First-principles data

Crystal & Case & Theory & Remark & Result \\
\hline
C₂H₄NO₂⁻ binding to [Ir(H₂O)₆]³⁺ in water to give [Ir(C₂H₄NO₂)(H₂O)₄]²⁺ with release of 2 H₂O & ligand, in any protonation state: glycinate & r²SCAN-D4/SMD//B3LYP-D4 with no outer waters & the same calculation in ωB97M-V/SMD missed its lab check; the method's mean absolute error on like measurements is 10.1 log units & common logarithm of the equilibrium binding constant at 25 °C 32.2 \\
the aqueous equilibrium [Bi(SO4)(H2O)6]⁺ + SO4²⁻ ⇌ [Bi(SO4)2(H2O)6]⁻ & ligand, in any protonation state: sulfate & r²SCAN-D4/SMD//B3LYP-D4 with 12 explicit outer waters & the same calculation in ωB97M-V/SMD missed its lab check; the method's mean absolute error on like measurements is 2.9 log units & common logarithm of the equilibrium binding constant at 25 °C 3.5 \\
[Ce(H₂O)₈]³⁺(aq) + C₆H₈N₃O₂⁻(aq) ⇌ [Ce(C₆H₈N₃O₂)(H₂O)₇]²⁺(aq) + H₂O & ligand, in any protonation state: L-histidinate & ωB97M-V/SMD//B3LYP-D4 with 12 explicit outer waters & this method missed its lab check; the method's mean absolute error on like measurements is 2.5 log units & common logarithm of the equilibrium binding constant at 25 °C 4.7; ΔrG⦵(25 °C) -26.9 kJ/mol \\
displacement of one H₂O from [Fe(CN)(H₂O)₅]²⁺(aq) by CN⁻(aq) to form [Fe(CN)₂(H₂O)₄]⁺(aq) & ligand, in any protonation state: cyanide & r²SCAN-D4/SMD//B3LYP-D4 with no outer waters & the same calculation in ωB97M-V/SMD missed its lab check; the method's mean absolute error on like measurements is 10.1 log units & common logarithm of the equilibrium binding constant at 25 °C 14.9 \\
equilibrium between [La(SO₄)(H₂O)₈]⁺ + SO₄²⁻ and [La(SO₄)₂(H₂O)₇]⁻ + H₂O in water & ligand, in any protonation state: sulfate & PBE0-D3(BJ)/SMD//B3LYP-D4 with 12 explicit outer waters & the same calculation in ωB97M-V/SMD missed its lab check; the method's mean absolute error on like measurements is 3.3 log units & common logarithm of the equilibrium binding constant at 25 °C 3.5 \\
[Bi(H₂O)₈]³⁺ + C₁₀H₁₂N₂O₈⁴⁻ ⇌ [Bi(C₁₀H₁₂N₂O₈)(H₂O)₂]⁻ + 6 H₂O (aq) & ligand, in any protonation state: ethylenediaminetetraacetate & r²SCAN-D4/SMD//B3LYP-D4 with no outer waters & the same calculation in ωB97M-V/SMD missed its lab check; the method's mean absolute error on like measurements is 10.1 log units & common logarithm of the equilibrium binding constant at 25 °C 57.7 \\
conversion of aqueous [Ru(C₂H₃O₂)(H₂O)₅]⁺ and C₂H₃O₂⁻ into dissolved [Ru(C₂H₃O₂)₂(H₂O)₄] plus H₂O & ligand, in any protonation state: acetate & r²SCAN-D4/SMD//B3LYP-D4 with 12 explicit outer waters & the same calculation in ωB97M-V/SMD missed its lab check; the method's mean absolute error on like measurements is 2.9 log units & common logarithm of the equilibrium binding constant at 25 °C 4.9 \\
complexation equilibrium [Sn(C₂O₄)(H₂O)₂](aq) + C₂O₄²⁻(aq) ⇌ [Sn(C₂O₄)₂]²⁻(aq) + 2 H₂O & ligand, in any protonation state: oxalate & ωB97M-V/SMD//B3LYP-D4 with 12 explicit outer waters & this method missed its lab check; the method's mean absolute error on like measurements is 2.5 log units & common logarithm of the equilibrium binding constant at 25 °C 8.4; ΔrG⦵(25 °C) -48.2 kJ/mol \\
the aqueous equilibrium [Rh(NH3)(H2O)5]³⁺ + NH3 ⇌ [Rh(NH3)2(H2O)4]³⁺ + H2O & - & PBE0-D3(BJ)/SMD//B3LYP-D4 with no outer waters & the same calculation in ωB97M-V/SMD missed its lab check; the method's mean absolute error on like measurements is 10.0 log units & common logarithm of the equilibrium binding constant at 25 °C 15.5 \\
[Ce(H₂O)₈]³⁺(aq) + H₂PO₂⁻(aq) ⇌ [Ce(H₂PO₂)(H₂O)₇]²⁺(aq) + H₂O & ligand, in any protonation state: hypophosphite & ωB97M-V/SMD//B3LYP-D4 with 12 explicit outer waters & this method missed its lab check; the method's mean absolute error on like measurements is 2.5 log units & common logarithm of the equilibrium binding constant at 25 °C 3.3; ΔrG⦵(25 °C) -18.7 kJ/mol \\
the aqueous equilibrium [Cr(H2PO4)(H2O)5]²⁺ + H2PO4⁻ ⇌ [Cr(H2PO4)2(H2O)4]⁺ + H2O & ligand, in any protonation state: phosphate & ωB97M-V/C-PCM//B3LYP-D4 with no outer waters & the same calculation in ωB97M-V/SMD missed its lab check & common logarithm of the equilibrium binding constant at 25 °C 18.0 \\
the aqueous equilibrium [Zn(C2H3O2)2(H2O)4] + C2H3O2⁻ ⇌ [Zn(C2H3O2)3(H2O)3]⁻ + H2O & ligand, in any protonation state: acetate & PBE0-D3(BJ)/SMD//B3LYP-D4 with no outer waters & the same calculation in ωB97M-V/SMD missed its lab check; the method's mean absolute error on like measurements is 10.0 log units & common logarithm of the equilibrium binding constant at 25 °C 3.3 \\
complexation equilibrium [HfCl₂(H₂O)₅]²⁺ + Cl⁻ ⇌ [HfCl₃(H₂O)₄]⁺ + H₂O in water & - & PBE0-D3(BJ)/SMD//B3LYP-D4 with no outer waters & the same calculation in ωB97M-V/SMD missed its lab check; the method's mean absolute error on like measurements is 10.0 log units & common logarithm of the equilibrium binding constant at 25 °C 10.6 \\
aqueous complexation reaction [Fe(H₂O)₆]3+ + C₆H₁₅NO₃ = [Fe(C₆H₁₅NO₃)(H₂O)₅]3+ + H₂O & ligand, in any protonation state: triethanolamine & PBE0-D3(BJ)/SMD//B3LYP-D4 with 12 explicit outer waters & the same calculation in ωB97M-V/SMD missed its lab check; the method's mean absolute error on like measurements is 3.3 log units & common logarithm of the equilibrium binding constant at 25 °C 8.0 \\
complex formation equilibrium C₆H₅N₃ + [Cu(C₆H₅N₃)(H₂O)₅]²⁺ ⇌ [Cu(C₆H₅N₃)₂(H₂O)₄]²⁺ + H₂O in aqueous medium & ligand, in any protonation state: benzotriazole & PBE0-D3(BJ)/SMD//B3LYP-D4 with no outer waters & the same calculation in ωB97M-V/SMD missed its lab check; the method's mean absolute error on like measurements is 10.0 log units; a structure keeps a stray imaginary mode & common logarithm of the equilibrium binding constant at 25 °C 2.4 \\
aqueous equilibrium [Sc(H2O)7]³⁺ + Br⁻ ⇌ [ScBr(H2O)5]²⁺ + 2 H2O & - & PBE0-D3(BJ)/SMD//B3LYP-D4 with no outer waters & the same calculation in ωB97M-V/SMD missed its lab check; the method's mean absolute error on like measurements is 10.0 log units & common logarithm of the equilibrium binding constant at 25 °C 7.2 \\
the aqueous equilibrium [RhCl3(H2O)3] + Cl⁻ ⇌ [RhCl4(H2O)2]⁻ + H2O & - & PBE0-D3(BJ)/SMD//B3LYP-D4 with no outer waters & the same calculation in ωB97M-V/SMD missed its lab check; the method's mean absolute error on like measurements is 10.0 log units & common logarithm of the equilibrium binding constant at 25 °C 8.2 \\
[Al(H₂O)₆]³⁺(aq) + C₈H₄O₄²⁻(aq) ⇌ [Al(C₈H₄O₄)(H₂O)₄]⁺(aq) + 2 H₂O & ligand, in any protonation state: phthalate & ωB97M-V/SMD//B3LYP-D4 with 12 explicit outer waters & this method missed its lab check; the method's mean absolute error on like measurements is 2.5 log units & common logarithm of the equilibrium binding constant at 25 °C 6.1; ΔrG⦵(25 °C) -34.9 kJ/mol \\
aqueous complexation reaction [Co(C₂H₃N₃)(H₂O)₅]3+ + C₂H₃N₃ = [Co(C₂H₃N₃)₂(H₂O)₄]3+ + H₂O & ligand, in any protonation state: 1,2,4-triazole & ωB97M-V/SMD//B3LYP-D4 with no outer waters & this method missed its lab check; the method's mean absolute error on like measurements is 9.3 log units & common logarithm of the equilibrium binding constant at 25 °C 7.9; ΔrG⦵(25 °C) -44.8 kJ/mol \\
[Sc(C₂O₄)(H₂O)₅]⁺(aq) + C₂O₄²⁻(aq) ⇌ [Sc(C₂O₄)₂(H₂O)₃]⁻(aq) + 2 H₂O & ligand, in any protonation state: oxalate & ωB97M-V/SMD//B3LYP-D4 with no outer waters & this method missed its lab check; the method's mean absolute error on like measurements is 9.3 log units & common logarithm of the equilibrium binding constant at 25 °C 16.6; ΔrG⦵(25 °C) -94.8 kJ/mol \\
conversion of aqueous [Ga(C₂H₃O₂)₂(H₂O)₄]⁺ and C₂H₃O₂⁻ into dissolved [Ga(C₂H₃O₂)₃(H₂O)₃] plus H₂O & ligand, in any protonation state: acetate & ωB97M-V/C-PCM//B3LYP-D4 with no outer waters & the same calculation in ωB97M-V/SMD missed its lab check & common logarithm of the equilibrium binding constant at 25 °C 14.5 \\
aqueous equilibrium [Zn(H2PO4)2(H2O)3] + H2PO4⁻ ⇌ [Zn(H2PO4)3(H2O)3]⁻ & ligand, in any protonation state: phosphate & LC-ωPBE-D3(BJ)/SMD//B3LYP-D4 with no outer waters & the same calculation in ωB97M-V/SMD missed its lab check; the method's mean absolute error on like measurements is 10.4 log units & common logarithm of the equilibrium binding constant at 25 °C 3.0 \\
[Cr(H₂O)₆]³⁺ + C₂H₄O₇P₂⁴⁻ ⇌ [Cr(C₂H₄O₇P₂)(H₂O)₄]⁻ + 2 H₂O (aq) & ligand, in any protonation state: 1-hydroxyethane-1,1-diphosphonate & r²SCAN-D4/SMD//B3LYP-D4 with 12 explicit outer waters & the same calculation in ωB97M-V/SMD missed its lab check; the method's mean absolute error on like measurements is 2.9 log units & common logarithm of the equilibrium binding constant at 25 °C 23.5 \\
equilibrium between [Sc(SO₄)(H₂O)₅]⁺ + SO₄²⁻ and [Sc(SO₄)₂(H₂O)₄]⁻ + H₂O in water & ligand, in any protonation state: sulfate & ωB97M-V/SMD//B3LYP-D4 with 12 explicit outer waters & this method missed its lab check; the method's mean absolute error on like measurements is 2.5 log units & common logarithm of the equilibrium binding constant at 25 °C 3.4; ΔrG⦵(25 °C) -19.5 kJ/mol \\